Within PBEsol, tetragonal Pt₃CuAl₂(110) surface (P4/mmm) (d_slab = 8.0 Å) is found to have a N(E) within ~0.2 eV of E_F of 0.383 states/eV per atom.